Calculated properties

Compound & Space group & Case & Theory & Average Mössbauer isomer shift (IS) referenced to iridium metal [mm/s] \\
\hline
Hf2Ir5Pt & Pbam & 193Ir Mössbauer spectrum & r2SCAN meta-GGA & 0.43 \\
PtIr$_{7}$Rh$_{2}$ & P$\bar{1}$ & recoil-free γ-ray resonance absorption by iridium-193 & r2SCAN meta-GGA & 0.10 \\
La2Ir3AgGa4 & P-4m2 & 193Ir Mössbauer spectrum & r2SCAN meta-GGA & 0.76 \\
Ir$_{4}$ZrHf$_{2}$Mg & R$\bar{3}$m & recoil-free γ-ray resonance absorption by iridium-193 & r2SCAN meta-GGA & 1.09 \\
Ir$_{4}$ZrCa$_{2}$Ge$_{3}$ & P$\bar{4}$m2 & recoil-free γ-ray resonance absorption by iridium-193 & r2SCAN meta-GGA & 0.44 \\
Ga$_{3}$Ir$_{4}$MgSr$_{2}$ & P$\bar{4}$m2 & recoil-free γ-ray resonance absorption by iridium-193 & r2SCAN meta-GGA & 0.53 \\
Ir$_{5}$Rh$_{4}$Ni & P4/mmm & recoil-free γ-ray resonance absorption by iridium-193 & r2SCAN meta-GGA & 0.47 \\
ordered TaIrSn$_{0.5}$Ge$_{0.5}$ & Pm & recoil-free γ-ray resonance absorption by iridium-193 & r2SCAN meta-GGA & 1.22 \\
GaIr$_{4}$Nb$_{5}$ & P4/mmm & recoil-free γ-ray resonance absorption by iridium-193 & r2SCAN meta-GGA & 1.10 \\
Ir$_{9}$V$_{2}$Ti & P4/mmm & recoil-free γ-ray resonance absorption by iridium-193 & r2SCAN meta-GGA & 0.71 \\
PdIr$_{2}$CoLa$_{6}$ & R3 & recoil-free γ-ray resonance absorption by iridium-193 & r2SCAN meta-GGA & 3.48 \\
EuIr2Ga8 & Pbam & 193Ir Mössbauer spectrum & r2SCAN meta-GGA & -0.29 \\